At the r²SCAN level, K3MoN3 in Cmcm shows an energy offset between the first and second valence bands of 0.00 eV.
According to r²SCAN+rVV10, SrLaAuTeSe₂ in #63 has an energy offset between the first and second valence bands of 0.13 eV.
According to r²SCAN, LaCoN₃ in #12 has an energy offset between the first and second valence bands of 0.45 eV.
At the r²SCAN+rVV10 level, C12H14ClNO2S in P-1 shows an energy offset between the first and second valence bands of 0.00 eV.
At the r²SCAN+rVV10 level, Cs₃SrPb₂Cl₉ in #164 shows an energy offset between the first and second valence bands of 1.47 eV.
At the r²SCAN level, KSr₂Ta₃O₁₀ in #123 shows an energy offset between the first and second valence bands of 0.00 eV.
At the r²SCAN level, 4H-AlN in P63mc shows an energy offset between the first and second valence bands of 0.01 eV.
At the r²SCAN level, YMg2PaS6 in R3 shows an energy offset between the first and second valence bands of 0.01 eV.
According to r²SCAN+rVV10, Hg(IO3)2 in P21 has an energy offset between the first and second valence bands of 0.12 eV.
According to r²SCAN, BaLu₂S₄ in #62 has an energy offset between the first and second valence bands of 0.03 eV.
According to r²SCAN+rVV10, CsRbNaBP2 in C2/m has an energy offset between the first and second valence bands of 0.10 eV.
At the r²SCAN+rVV10 level, Sr₂BrCl₃ in #38 shows an energy offset between the first and second valence bands of 0.32 eV.
At the r²SCAN+rVV10 level, C₁₆H₁₆N₄O₄ in #2 shows an energy offset between the first and second valence bands of 0.01 eV.
According to r²SCAN, PbCd₂UO₆ in #148 has an energy offset between the first and second valence bands of 0.68 eV.
At the r²SCAN level, CsPm₃F₁₀ in #225 shows an energy offset between the first and second valence bands of 0.00 eV.
According to r²SCAN+rVV10, Cs₆CdCl₈ in #225 has an energy offset between the first and second valence bands of 0.00 eV.
At the r²SCAN level, Mg3CdO4 in Cmmm shows an energy offset between the first and second valence bands of 0.08 eV.
At the r²SCAN level, RbNaZn₃O₄ in #8 shows an energy offset between the first and second valence bands of 0.03 eV.
At the r²SCAN+rVV10 level, C₄H₁₂Cl₃CuN₂ in #15 shows an energy offset between the first and second valence bands of 0.00 eV.
At the r²SCAN+rVV10 level, Na₃TbTm₂Te₆ in #12 shows an energy offset between the first and second valence bands of 0.00 eV.
According to r²SCAN, Ce3N4 in R-3m has an energy offset between the first and second valence bands of 0.37 eV.
At the r²SCAN+rVV10 level, TiP₂O₆F₂ in #164 shows an energy offset between the first and second valence bands of 0.41 eV.
According to r²SCAN, double perovskite barium indium niobate has an energy offset between the first and second valence bands of 0.00 eV.
At the r²SCAN level, Li4B9S9 in P-1 shows an energy offset between the first and second valence bands of 0.16 eV.
According to r²SCAN+rVV10, KNa₂TlCl₄ in #10 has an energy offset between the first and second valence bands of 1.10 eV.
At the r²SCAN level, Na₄FeH₆ in #128 shows an energy offset between the first and second valence bands of 0.00 eV.
At the r²SCAN level, Ac₃Ta₂N₅S₂ in #139 shows an energy offset between the first and second valence bands of 0.00 eV.
At the r²SCAN+rVV10 level, GaAsSeS₃ in #1 shows an energy offset between the first and second valence bands of 0.33 eV.
At the r²SCAN+rVV10 level, C₄N₅S₃Cl₃ in #11 shows an energy offset between the first and second valence bands of 0.38 eV.
According to r²SCAN+rVV10, CuInTeS in #9 has an energy offset between the first and second valence bands of 0.00 eV.
According to r²SCAN, Ca2ZnAsP in Cmc21 has an energy offset between the first and second valence bands of 0.07 eV.
According to r²SCAN, NaRhSi₂O₆ in #15 has an energy offset between the first and second valence bands of 0.00 eV.